Calculated properties

| Compound | Space group | System | Theory | Remark | Result |
|---|---|---|---|---|---|
| gas-phase dissociative electron attachment e⁻ + ScCl2(NHtBu) → ScCl2 + NHtBu⁻ | - | - | r²SCAN-D4//ωB97X-D3(BJ) | not checked against measurements | thermochemical threshold energy at 0 K 3.49 eV |
| interstitially incorporated Re in amorphous Ru37Ta37N26 | - | geometry-optimized from the largest cavities, site average | DFT (r2SCAN) | a learned potential made the glass | Bader charge of Re (at the easiest hop's saddle) 0.34 e; Bader volume of Re (at the easiest hop's saddle) 16.6 Å³; magnetic moment of Re (at the easiest hop's saddle) 0 μB; distance from Re to its nearest atom (at the easiest hop's saddle) 2.00 Å |
| InAl3P4 | P-43m | Re on Al's site, an ordered alloy | G0W0@r²SCAN + r²SCAN relaxation energies | spin-orbit coupling matters here, and is left out; less sure for a partly filled d or f shell; the host's gap may be too narrow; not converged with the cell's size; not checked against measurements | transition level above valence band (+1/0) 1.13 eV; transition level above valence band (0/-1) 2.22 eV |
| reaction MoO2(acac)2* → MoO2(acac)* + acac* on Mo(110) precovered with 14.3 Al per nm² | - | 1.75 nm² cell, acac: acetylacetonate | harmonic transition-state theory on rev-vdW-DF2 | this method missed its lab check on clean surfaces' barriers; the barrier may be too high, as the path starts above the reactants' lowest state; a lower path, on which other bonds change too, may exist; only an estimate, as no saddle converged; may be too fast, as any rise to the separated fragments isn't counted; further bonds break past the saddle | log10 of the forward rate constant in s⁻¹ (200 °C) -3.2; log10 of the forward rate constant in s⁻¹ (300 °C) -0.2; log10 of the forward rate constant in s⁻¹ (400 °C) 2.0; log10 of the reaction probability per collision from the gas (300 °C) 0.0 |
| La2O3(0001) (hexagonal phase, clean surface) | - | surface O atom (bonded to 4 La; 0.9 Å below the adsorbate-free surface's top heavy atom) beside reacted SiMe3Cl (split into C3H9Si (on O) and Cl (on La)), areal coverage of 0.83 per square nanometer | r²SCAN ΔSCF on r²SCAN+rVV10 geometries | its lab check passed, but had no case like this; the substrate's O line converged slowly; other products may be lower | initial-state part of the O 1s shift (relative to the substrate's own line) -0.22 eV |
| surface-hydroxylated m-HfO2(-111) (2.3 OH_t and 2.3 OH_br per nm²) | - | O atom (bonded to C; O-C 1.15 Å) of intact adsorbed Cr(CO)6, areal coverage of 0.76 per square nanometer | r²SCAN+rVV10 | a bond of the surface opens | height above the adsorbate-free surface's top heavy atom 4.3 Å |
| non-defective Si-O bond near the interface of a HfO2/SiO2 bilayer on Si(110) | - | 1.0 Å into the amorphous SiO2 from interface 1, the upper (110) face of Si against SiO2, total charge 0, reaction: among the atoms of Si-O + HF, a step that breaks O-H and F-H and forms O-H, Si-F, O-Hf and Si-F | HISS + transition-state theory with a kT/h prefactor | one path at one site in one model; a more direct path may be much lower; an end point may not be fully relaxed; not checked against measurements | log10 of the zero-point-corrected forward rate per second (at 125 °C) 1.2; log10 of the zero-point-corrected forward rate per second (at 400 °C) 6.2; log10 of the zero-point-corrected reverse rate per second (at 125 °C) 8.7; log10 of the zero-point-corrected reverse rate per second (at 400 °C) 10.7 |
| extra Ti atom in fluorosilicate glass (SiOF) with 7% F | - | charge +2 e, most stable site in each amorphous cell, cell-averaged | DFT (r2SCAN) | the glass is a bond-switching model | Bader charge of Ti 1.64 e; net spin moment 2 μB |
| dissociation of adsorbed HfCl into adsorbed Hf and adsorbed Cl on Hf/N-terminated HfN(100) | - | - | r²SCAN+rVV10//rev-vdW-DF2 | this method puts whole depositions too far uphill | reaction energy (each species adsorbed separately) 0.54 eV |
| H-terminated 4H-SiC(000-1) (one H per top C) with 3.1 H per nm² replaced by Cl | - | cell area 0.98 nm² | r²SCAN+rVV10 | on the hexagonally stacked one of this polytype's two terraces; this method missed its lab check on level shifts | highest occupied level of the slab's upper half (relative to vacuum) -5.37 eV; lowest unoccupied level of the slab's upper half (relative to vacuum) -2.60 eV |
| interstitial H in amorphous In-Mg oxide (In:Mg = 5:1) | - | 145-atom sample no. 6 | DD-PBE0 | a learned potential made the glass; not checked against measurements | transition level below conduction band (+1/-1, between each charge's most stable site, counting only the hydride at -1) -1.13 eV; transition level below conduction band (+1/-1, between each charge's most stable site) -0.74 eV |
| non-crystalline GeS2 | - | one H2O molecule, at the bottleneck of one simulation cell, centered 2.97 Å from the nearest atom of the unperturbed glass, shortest guest–host contact H···S 2.76 Å | PBE0-D3(BJ) on r²SCAN+rVV10 geometries | not checked against measurements; a learned potential made the glass; what the saddle joins is unconfirmed; the top is approximate, as no saddle converged | barrier to permeation (highest point of the easiest path through the glass, relative to the free gas) -0.14 eV; barrier to diffusion (highest point of the easiest path through the glass, relative to the lowest site) 0.48 eV |